Cl on O's site in amorphous InGaZnO4 of low density (4.75 g/cm³) (at an O site originally bonded to Ga at 1.88 Å, Zn at 2.01 Å, In at 2.26 Å, In at 2.45 Å) was studied in HSE06 (remark: a learned potential made the glass; not checked against measurements; one site in one model), where its reaction energy of filling the O vacancy (negative if favourable) (from ½Cl2, charge 0 when empty and +1 when filled, Fermi level at the conduction band minimum) equals -2.00 eV and its reaction energy of filling the O vacancy (negative if favourable) (from ½Cl2, charge +2 when empty and +1 when filled, Fermi level at the conduction band minimum) equals -2.13 eV.